Simulation summary

crystal; symmetry; method; remark; mixing energy relative to CaZrSi2O7 and CaZrGe2O7 in the C2 structure [meV/atom]
CaGeO7SiZr; P1; HSE06; doubtful: it includes the strain energy of another functional's geometry; 1.520